DFT results

Compound	Method	Computed direct band gap [eV]	observed
t-ZrO2	DFT-r2SCAN	4.661	ZrO2 (tetragonal, P42/nmc): smallest direct gap = 5.87 eV (film, nanostructure, 5 nm layers in Al2O3 nanolaminate, Al2O3 absorption subtracted, optical transmission and reflection)